Simulation summary

Task: estimate the r²SCAN result for interstitial He at the C core of the Frank partial of vacancy type in SiC (space group P63mc) (4H polytype, Burgers vector 1/4[0001], line along ⟨11-20⟩, fault plane (0001), lowest core structure found, one defect per 12.3 Å of line) (remark: not checked against measurements).
Answer: +2/0 charge-state transition energy at the dislocation core, referenced to the bulk valence band edge 0.66 eV

Task: estimate the r²SCAN result for interstitial Be at the 90° Shockley partial in Si (space group Fd-3m) (Burgers vector 1/6⟨112⟩, line along ⟨110⟩, glide plane (111), core structure: glide set, with the double-period reconstruction, one defect per 15.4 Å of line) (remark: not checked against measurements).
Answer: +2/+1 charge-state transition energy at the dislocation core, referenced to the bulk valence band edge 0.19 eV, +1/0 charge-state transition energy at the dislocation core, referenced to the bulk valence band edge 0.26 eV, charge transition level ε(+2/+1) in the bulk, relative to the VBM 0.14 eV and charge transition level ε(+1/0) in the bulk, relative to the VBM 0.55 eV

Task: estimate the HSE06 on r2SCAN geometries result for Te on As's site at the Ga core of the perfect 60° dislocation in cubic GaAs (space group F-43m) (Burgers vector 1/2⟨110⟩, line along ⟨110⟩, glide plane (111), core structure: glide set, with a 5/7 ring and a single period, one defect per 16.0 Å of line) (remark: not checked against measurements; includes the potential of a charged line, which depends on the cell).
Answer: +1/-1 charge-state transition energy at the dislocation core, referenced to the bulk valence band edge 0.96 eV